{"compound": "wurtzite gallium nitride", "system": "Ge-Li pair (Ge_Ga–Li_Ga), charge 0, spin 1/2, about Cs symmetry, nucleus: Ga with 4 N at 1.93 to 1.95 Å, 1.94 Å from the atom with the most spin", "method": "r2SCAN on HSE06 geometries", "CQ(⁶⁹Ga) [MHz]": 13.1, "N↑ − N↓ in the atom's Voronoi cell [electrons]": -0.006}
{"compound": "a single W adatom on Ta(110) with Mn in a quarter of its top layer", "method": "DFT (PBEsol)", "remark": "a lower site may have been missed; the clean slab's structure differs between functionals; the added element's arrangement is assumed", "energy change for site exchange with a surface atom [eV]": -0.420}
{"compound": "H at an interstitial site in amorphous In-Hf-Zn oxide (In:Hf:Zn = 3:1:2 at. ratio)", "method": "HSE06 (relaxed in HSE06)", "remark": "a learned potential made the glass; not checked against measurements; the RPA puts such levels lower in energy", "site-to-site standard deviation of the charge transition level ε(+1/-1) with the -1 state restricted to the hydride [eV]": 0.19}
{"compound": "clean AlAs(110)", "system": "band of the skeletal bend at C bonded to As and three C (mixed with the rock of CH3 bonded to C; the lower in wavenumber of 2 such; 2 modes per cell) at the reacting site after the step AsH2C(CH3)3(g) → AsHC(CH3)3* + H* (at two bonded surface atoms (bare Al and bare As)), 1.4 nm² cell", "method": "DFT (PBEsol)", "remark": "not checked against measurements; the product may have lower forms", "surface-normal component of the infrared intensity per cell [km/mol]": 0.2}
{"compound": "InGaZnO4 quenched into the amorphous state at 3 K ps⁻¹", "system": "Zn atom (neighbours O at 1.90, 1.94 and 2.07 Å; H at 1.74 Å; nearest metal Ga at 3.18 Å; 1.74 Å from the defect) at an O vacancy holding one H (charge +1; as H on metal; the missing O was bonded to 1 In, 1 Ga and 1 Zn; nearest metals Zn at 1.8 Å, In at 2.0 Å, Ga at 2.5 Å, Ga at 3.3 Å and In at 3.7 Å)", "method": "r2SCAN ΔSCF", "remark": "not checked against measurements; a learned potential made the glass; without the cell's charged background, about 0.2 eV higher per unit of positive charge", "Zn 2p core-level shift (CLS) from the mean Zn binding energy in the pristine film [eV]": 0.52}
{"compound": "amorphous In-Zn oxide (In:Zn = 5:1)", "system": "In atom (with a share of the trapped electrons; neighbours O at 2.13, 2.18, 2.29 and 2.38 Å; nearest metal In at 2.83 Å; 3.25 Å from the defect) at interstitial H (charge -1; as a hydroxyl; nearest metals In at 2.4 Å, Zn at 2.5 Å, In at 2.7 Å, In at 2.9 Å and In at 2.9 Å)", "method": "r2SCAN meta-GGA", "remark": "a learned potential made the glass; it may ionize in a larger cell; metals trap two of the electrons, and in HSE06 such forms are almost never as stable as charge +1", "change in s-orbital occupation in the atomic sphere relative to the same atom in the defect-free structure": 0.13}
{"compound": "luzonite Ga3AlAs4", "space_group": "P-43m", "system": "W on Ga's site, an ordered alloy", "method": "HSE06 hybrid DFT", "dNN(W–As) at q = 0 [angstrom]": 2.45, "W off-site displacement, q = 0 [angstrom]": 0.01, "dNN(W–As) at q = -1 [angstrom]": 2.44, "W off-site displacement, q = -1 [angstrom]": 0.02}
{"compound": "tantalum disilicide", "space_group": "P6_222", "system": "Nb diffusion by exchange with a vacancy, Ta-site substitutional–vacancy pair, vacancy also on the Ta site", "method": "RPBE on r2SCAN geometries", "remark": "not checked against measurements; an upper bound; activation energies built on it missed their lab check", "Em along [001] [eV]": 5.28, "Em (3D), upper bound [eV]": 5.30, "E_saddle,max (solute hops) − E_min (solute–vacancy pair) [eV]": 5.09}
{"compound": "reaction Co(Me-amd)2* → Co(CH3NC(CH2)NCH3)(Me-amd)* + H* on Si-terminated CoSi2(111) precovered with 8.1 H per nm²", "system": "1.49 nm² cell, Me-amd: N,N'-dimethylacetamidinate", "method": "rev-vdW-DF2", "remark": "the layer has a lower arrangement that the search missed", "length of the breaking C-H bond in the transition state [angstrom]": 1.81, "ν_imag of the transition state (magnitude, slab frozen) [cm-1]": 521, "net adsorbate charge at the transition state from Bader analysis [e]": -1.72, "zero-point energy correction to the forward activation energy [eV]": -0.17}
{"compound": "diamond-cubic germanium", "system": "Ti in an interstitial position (Ti_i), at the measured lattice, charge +2, spin 1, about C3v symmetry, nucleus: Ge with 4 Ge at 2.44 to 2.45 Å, 5.02 Å from the atom with the most spin, mean of 3 alike", "method": "HSE06 hybrid DFT", "remark": "the isotropic part lacks core polarization", "⁷³Ge principal hyperfine coupling constant of smallest magnitude [MHz]": -7.02, "⁷³Ge hyperfine principal value A2 (ordered by magnitude) [MHz]": -7.07, "germanium-73 hyperfine interaction along the principal axis of strongest coupling [MHz]": -7.53}
{"compound": "pre-reaction complex of the gas-phase protolysis InCl3 + CH3SH → In(CH3S)Cl2 + HCl", "system": "multiplicity = 1", "method": "PW6B95-D3(BJ)//ωB97X-D3(BJ)", "remark": "not checked against measurements", "ΔH(298 K) relative to separated reactants [kJ/mol]": -83.7}
{"compound": "clean InP(111)A-2×2", "system": "reaction SiH4(g) → SiH3* + H* (dissociative adsorption; SiH3 goes to the P atom and H to the In atom) at two bonded surface atoms (bare In and bare P), 1.80 nm² cell", "method": "HSE06-D3(BJ)//r2SCAN+rVV10", "remark": "not checked against measurements", "adsorption energy before reaction (negative if bound) [eV]": -0.32, "energy of the product relative to the separated reactants [eV]": -0.25, "reaction energy at the most stable site found, from separated reactants to product [eV]": -0.57}